Calculated properties

At the r2SCAN level, Y7ScO12 (No. 15) shows a magnetic moment per atom of 0.0 μB/atom.

According to r2SCAN, Nb5Se2S2 (C2/m) has a plasma energy ħω_p (r2SCAN) of 3.21 eV, a r2SCAN resistivity of a square wire of width 8 nm at 300 K of 106.8 micro-ohm cm, an electrical resistivity due to phonon scattering at 77 K, calculated with Ziman's formula and the r2SCAN functional of 18.14 micro-ohm cm, an electron momentum relaxation time at 300 K (Drude model) of 4.68 fs, a temperature coefficient of resistivity (TCR) due to electron-phonon scattering at 300 K, calculated with r2SCAN of 0.358 % per K and a ratio of the largest to the smallest principal resistivity calculated with r2SCAN of 1.24.